DFT results

HSE06-D3(BJ)//r2SCAN+rVV10 gives the etch step (*CH2)2(*O)SiF + HF(g) + H2O(g) → (*CH2)2SiF2 + *OH + H2O(g) (HF breaking the Si-O back bond, with H2O as the proton's relay; CH2 in place of two of the site's O neighbours) on (101) surface of α-cristobalite SiO₂ with a single-silanol density of 4.9 nm⁻² (in-plane cell area of 1.63 nm²) (remark: not checked against measurements; a better way to the gas may need less) a desorption energy of the gaseous product of 0.64 eV.

rev-vdW-DF2//r2SCAN+rVV10 predicts that the reaction O-H* + Ti(OiPr)4 → O-Ti(OiPr)3* + iPrOH (first ligand exchange) on hydroxylated monoclinic HfO₂(1̄11) with 2.3 terminal OH, 2.3 bridging OH and 2.3 H₂O per nm² (surface supercell of 1.31 nm²) (remark: not checked against measurements; includes a rearrangement after desorption) has a desorption energy of the gaseous product of -0.07 eV.

HSE06-D3(BJ)//r2SCAN+rVV10 gives the reaction O-H* + O-Y(C5H5)2* → (O)2Y(C5H5)* + CpH (later ligand exchange; following O-H* + YCp3 → O-Y(C5H5)2* + CpH; the grafted Y is bonded to one O and one OH of the surface) on bixbyite Y₂O₃(111) ALD starting surface with 3.1 bridging hydroxyls (OH) per nm² (surface supercell of 1.94 nm²) (remark: not checked against measurements; includes a rearrangement after desorption) a desorption energy of the gaseous product of 0.02 eV.

ωB97M-V//r2SCAN+rVV10 predicts that the ligand transfer F* + MoO2Cl2 → Cl* + MoO2FCl, which hands Cl to a top Zn atom (originally bonded to 4 F and 1 O) on fluorinated hexagonal wurtzite (P6_3mc) ZnO(101̄0) with 11.9 F/nm² (cell area 1.34 nm²) (remark: not checked against measurements; includes a rearrangement after desorption; other bonds change too; the surface is metastable, as it has a lower form) has a desorption energy of the gaseous product of 0.03 eV.

RPBE//r2SCAN+rVV10 gives the etch step *OH + *OH → *O + H2O(g) (H2O forming from OH and a neighbouring OH; once the site has reacted with 2 HCl) on pristine (11̄02) facet of α-Al₂O₃ (in-plane cell area of 1.22 nm²) (remark: not checked against measurements; a better way to the gas may need less) a desorption energy of the gaseous product of 1.55 eV.

HSE06-D3(BJ)//r2SCAN+rVV10 gives the etch step (*Ge)(*GeH)GeF2 + HF(g) + HF(g) → (*Ge)GeF3 + *GeH2 + HF(g) (HF breaking the Ge-Ge chain bond, with a second HF as the proton's relay; once the site has reacted with 1 HF) on Ge(110):H (1 H per top Ge) (in-plane cell area of 1.36 nm²) (remark: not checked against measurements; a better way to the gas may need less) a desorption energy of the gaseous product of 0.38 eV.

r2SCAN+rVV10 predicts that the ligand transfer Cl* + HI → I* + HCl, which hands I to a top Mg atom (originally bonded to 5 Cl) on MgCl₂ (101̄4) (cell area 1.56 nm²) (remark: not checked against measurements; includes a rearrangement after desorption) has a desorption energy of the gaseous product of -0.15 eV.

HSE06-D3(BJ)//r2SCAN+rVV10 gives the etch step *SbH2 + *SbH → *Sb + SbH3(g) (SbH3 forming from SbH2 and a neighbouring SbH; once the site has reacted with 3 HBr) on clean GaSb(110) surface (in-plane cell area of 1.58 nm²) (remark: not checked against measurements; a better way to the gas may need less; includes a rearrangement after desorption; other bonds change too) a desorption energy of the gaseous product of 1.07 eV.

RPBE//r2SCAN+rVV10 gives the reaction N-H* + Ti(NMe2)4 → N-Ti(NMe2)3* + HNMe2 (first ligand exchange) on (101̄0) surface of GaN with one NH₂ group on each outermost gallium atom and one hydrogen atom on each outermost nitrogen atom (simulation cell of area 0.99 nm²) (remark: not checked against measurements; includes a rearrangement after desorption) a desorption energy of the gaseous product of -1.40 eV.

RPBE//r2SCAN+rVV10 predicts that the etch step *Ga + *AsH2 + HF(g) → *Ga-F + AsH3(g) (HF turning AsH2 into AsH3; once the site has reacted with 2 HF) on clean GaAs(110) surface (in-plane cell area of 1.35 nm²) (remark: not checked against measurements; a better way to the gas may need less) has a desorption energy of the gaseous product of 0.27 eV.

HSE06-D3(BJ)//r2SCAN+rVV10 predicts that the etch step (*Si)2SiI2 → the surface without it + SiI2(g) (SiI2 leaving; once the site has reacted with 1 HI) on Si(111), with one H on each top Si atom (1.15 nm² cell) (remark: r2SCAN+rVV10 missed its lab check on desorption; the product is barely a minimum) has a desorption energy of the gaseous product of 0.91 eV.

r2SCAN+rVV10 gives the reaction F* + SiF3* → SiF4 (ligand's removal by a reducing agent's fragment; following SiF4 → SiF3* + F*; the grafted Si is bonded to one Pt of the surface) on bare Pt(111) (1.07 nm² cell) (remark: not checked against measurements; includes a rearrangement after desorption; its electronic state is in doubt) a desorption energy of the gaseous product of -0.64 eV.

RPBE//r2SCAN+rVV10 predicts that the etch step *Zr + *NH2 + HF(g) → *Zr-F + NH3(g) (HF turning NH2 into NH3; once the site has reacted with 2 HF) on clean ZrN(100) (cell area 1.36 nm²) (remark: not checked against measurements; a better way to the gas may need less; its electronic state is in doubt) has a desorption energy of the gaseous product of 1.05 eV.

r2SCAN+rVV10 gives the etch step *TaOF + *F → TaOF2(g) (the Ta is an adatom, and takes F from the terrace) on Ta(110) with 3.3 F per nm² on its terrace (1.23 nm² cell) (remark: not checked against measurements; its electronic state is in doubt; the open-shell product is less sure) a desorption energy of the gaseous product of 4.37 eV.

r2SCAN+rVV10 predicts that the etch step *OH + *OH → *O + H2O(g) (H2O forming from OH and a neighbouring OH; once the site has reacted with 2 HF) on bare m-ZrO₂(001) (in-plane cell area of 1.07 nm²) (remark: not checked against measurements; a better way to the gas may need less; the surface is metastable, as it has a lower form) has a desorption energy of the gaseous product of 1.32 eV.

rev-vdW-DF2//r2SCAN+rVV10 gives the etch step *Zn + *SH + HCl(g) → *Zn-Cl + H2S(g) (HCl turning SH into H2S) on zinc-blende ZnS(110), with one H2S for each top Zn, a third of them split into SH and H (1.22 nm² cell) (remark: not checked against measurements; includes a rearrangement after desorption; the product is barely a minimum; the reference surface relaxed to a lower form) a desorption energy of the gaseous product of -0.42 eV.

r2SCAN+rVV10 gives the etch step *RuCl2 + *Cl → RuCl3(g) (the Ru is an adatom, and takes Cl from the terrace) on RuAl(110) with 1.0 Cl per nm² on its terrace (cell area 1.00 nm²) (remark: not checked against measurements; its electronic state is in doubt; r2SCAN+rVV10's magnetism here may be an artefact; the open-shell product is less sure) a desorption energy of the gaseous product of 4.78 eV.

HSE06-D3(BJ)//r2SCAN+rVV10 gives the etch step (*N)3Si(NH2) + HF(g) + NH3(g) → (*N)2SiF(NH2) + *NH + NH3(g) (HF breaking the Si-N back bond, with NH3 as the proton's relay) on amorphous Si₃N₄ slab bearing 4.3 NH₂ and 4.3 NH per square nanometer of surface (Si center with Si-N distances of 1.73, 1.73, 1.79 and 1.79 Å before reaction, 1.79 Å bond cleaved, 1.16 nm² simulation cell) (remark: not checked against measurements; a better way to the gas may need less; its edge-sharing tetrahedra may be unusually reactive; one patch of a glass that a learned potential made; one site of one small amorphous model; other bonds change too; the product has a lower form; the surface is metastable, as it has a lower form) a desorption energy of the gaseous product of 0.32 eV.

rev-vdW-DF2//r2SCAN+rVV10 gives the etch step *NbF + *F → NbF2(g) (the Nb is an adatom, and takes F from the terrace) on Nb(110) bearing 3.3 terrace F per nm² (cell area 1.23 nm²) (remark: not checked against measurements; the open-shell product is less sure) a desorption energy of the gaseous product of 4.52 eV.

RPBE//r2SCAN+rVV10 gives the etch step *TiI2 + *I → TiI3(g) (the Ti is an adatom, and takes I from the terrace) on Ti(0001) bearing 3.4 terrace I per nm² (cell area 1.19 nm²) (remark: not checked against measurements; its electronic state is in doubt; r2SCAN+rVV10's magnetism here may be an artefact; the open-shell product is less sure; the product is barely a minimum) a desorption energy of the gaseous product of 3.29 eV.

HSE06-D3(BJ)//r2SCAN+rVV10 predicts that the etch step *La + *OH + HF(g) → *La-F + H2O(g) (HF turning OH into H2O) on hydroxylated hexagonal La2O3(0001), with 10.0 OH per nm² (in-plane cell area of 1.20 nm²) (remark: not checked against measurements; a better way to the gas may need less; the surface has many forms, and lower ones may exist; the surface is metastable, as it has a lower form) has a desorption energy of the gaseous product of 0.62 eV.